revPBE gives γ-zirconium monohydride (space group P42/mmc, No. 131) (+1.5% shear, axes [001] and [100]) a mean density of states in a window of roughly ±0.2 eV centred on E_F of 0.539 states/eV per atom, an average electron speed at the Fermi level of 3.077 10⁵ m/s, a total energy per atom referenced to zero strain of 0.464 meV per atom and a shear stress component of 0.736 GPa. GGA-PBEsol gives O3-TiNaO2 (space group R-3m, No. 166) a mean density of states in a window of roughly ±0.2 eV centred on E_F of 0.473 states/eV per atom, an average electron speed at the Fermi level of 3.281 10⁵ m/s, a direction-averaged ω_p of 3.876 eV, an intraband plasma frequency ω_p (E ∥ ab) of 4.702 eV, a c-axis Drude plasma frequency of 0.923 eV and a direction-averaged ρλ of 12.16 10⁻¹⁶ Ω m². revTPSS gives β-brass (ZnCu) (space group Pm-3m, No. 221) a mean density of states in a window of roughly ±0.2 eV centred on E_F of 0.241 states/eV per atom and an average electron speed at the Fermi level of 13.60 10⁵ m/s. r²SCAN predicts that NiCl (space group Fm-3m, No. 225) has a mean density of states in a window of roughly ±0.2 eV centred on E_F of 0.754 states/eV per atom, an average electron speed at the Fermi level of 3.033 10⁵ m/s, a spin polarisation near the Fermi level of -100 % and a largest on-site spin moment of 0.932 μ_B.